DFT results

formula  symmetry  method  result  expt.
Cs2LiVCl6  P-3m1  r2SCAN+U+rVV10  calculated smallest direct band-gap energy Eg,dir 1.68 eV  -
Ag2Br4Cl  C2/m  hybrid DFT (HSE06)  calculated smallest direct band-gap energy Eg,dir 0.56 eV; calculated Eg^SOC 0.36 eV; calculated lowest direct bandgap including spin-orbit interaction 0.56 eV  -
Rb3PuV2O8  P-3m1  r2SCAN+U  calculated smallest direct band-gap energy Eg,dir 1.47 eV; calculated Eg^SOC 1.04 eV  -
aeschynite-type calcium metatantalate  -  GW (G₀W₀@r2SCAN)  calculated smallest direct band-gap energy Eg,dir 5.57 eV; Z_VBM 0.76; renormalisation factor Z at the conduction-band minimum 0.81; calculated Eg^SOC 5.54 eV; calculated lowest direct bandgap including spin-orbit interaction 5.54 eV  CaTa2O6 (phase not stated): band gap 4.0 eV